LiInSi2As4 (I-4), gap: HSE06, wavelength: 589, thickness: 500
functional: r2SCAN+rVV10
calculated Kane parameter Ep for the transition across the lowest direct bandgap: 2.06 eV

trigonal CdTc₂O₇S (P3m1, no. 156)
functional: an optimally tuned hybrid (PBE-based, with a spin-orbit correction)
min. direct gap minus Eg (optimally tuned hybrid DFT): 0.04 eV

TiSiS4 (C2/m)
functional: r2SCAN+rVV10
low-frequency dielectric constant: 16.5

hexagonal PrPdZn₄ (P6̄m2, no. 187)
functional: PBEsol, at 300 K with vibrations
vibrationally corrected PBEsol equilibrium volume at 300 K: 17.45 Å³ per atom